DFT results

Q: What does DFT-HSE06 give for Cd$_{3}$S$_{2}$Te$_{2}$Zn (No. 156) (6 GPa)?
A: The theoretical minimum direct band gap is 1.048 eV.

Q: What does DD-RSH-CAM give for AsBa$_{2}$LaO$_{6}$ (No. 225)?
A: The theoretical minimum direct band gap is 7.125 eV.

Task: estimate the revM06 result for Ba$_{3}$N$_{2}$OZn (No. 123).
Answer: theoretical minimum direct band gap 2.781 eV

Q: What does HSE06+D3(BJ) give for MoSTe (No. 8) (+3% strain along [010], no Poisson relaxation)?
A: The theoretical minimum direct band gap is 1.514 eV, the elastic strain energy is 10.54 meV per atom and the axial stress under uniaxial loading (tensile positive) is 5.354 GPa.

Q: What does DFT-HSE06 give for CoFeGaTi (No. 216)?
A: The theoretical minimum direct band gap is 1.042 eV.

Task: estimate the r2SCANh result for B3P2Sb (Imm2) (at 4 GPa).
Answer: theoretical minimum direct band gap 1.442 eV

Q: What does r2SCAN0 give for zinc(II) sulfide (ZnS) (No. 186) (10 GPa)?
A: The theoretical minimum direct band gap is 4.916 eV.
As measured, ZnS (sphalerite, F-43m) at ambient pressure has a band gap of 3.6 eV.

Task: estimate the WC result for Sc$_{2}$Se$_{4}$Sr (No. 227).
Answer: theoretical minimum direct band gap 1.694 eV